Calculations on the K5AgO2S (100) surface (space group P4/mmm) with r2SCAN+rVV10 yield a surface energy σ of 0.34 J/m².